Simulation summary

HoGeSi in Cmcm, (151) surface by r²SCAN → specific surface energy 0.96 J/m²
HfTiCu in P4/nmm, (001) face by r²SCAN (remark: on the Ti side of (001), next to Ti) → r2SCAN dissociative adsorption energy of H2O (adjacent fragments) -2.91 eV
LiMoSbO6 in Pna2_1 by r²SCAN → net magnetic moment μ 0.00 μ_B/atom
CaMgSi2O6 diopside by HSE → computed lowest direct bandgap 7.08 eV
Ti6Fe7Al16 in Fm-3m, (111) face by r²SCAN → specific surface energy 1.94 J/m²
Rb2Hg3Se4 in Ibam by r2SCAN+rVV10 → net magnetic moment μ 0.00 μ_B/atom
CuCdAlS3 in Cm, arsenic incorporated on the sulfur sublattice by r2SCAN, against HSE06's band edges → EC − ED 1.64 eV, acceptor ionization energy ΔEA from the valence band edge 1.12 eV, distance of the deepest charge transition level from the closer band edge 0.81 eV, defect-related photoluminescence (PL) peak energy 0.94 eV, classical capture barrier height in the configuration coordinate diagram 1.26 eV
Rb3BAs2 in C2/c, (11-1) face by r²SCAN → specific surface energy 0.20 J/m²
IrB in P-6m2 by GGA-PBEsol → net magnetic moment μ 0.00 μ_B/atom
YNi4Pt in Cmmm, (110) face by r²SCAN → specific surface energy 2.08 J/m²
popovite (Cu5O2(AsO4)2) by r2SCAN+U → V/N 11.9 Å³/atom
Mg3Nb4O12F2 in R-3m by r²SCAN → V/N 12.7 Å³/atom
ErPt2Si2 in P4/nmm by r²SCAN → V/N 16.9 Å³/atom
CsDyS2 in P6_3/mmc by HSE (remark: 4f levels left out) → computed lowest direct bandgap 3.74 eV
ZrRhSi2 in Pnma, neutral rhodium-site vacancy by r²SCAN → vacancy-induced Δμ_tot 0.00 Bohr magnetons
Fe53As in R32 by r²SCAN → maximum local magnetic moment 3.12 Bohr magnetons, saturation magnetisation μ_0M_s 2.56 T, abs((N_↑ − N_↓)/(N_↑ + N_↓)) at EF 43 %, energy change from FM to the most stable non-FM ordering 42 meV per magnetic atom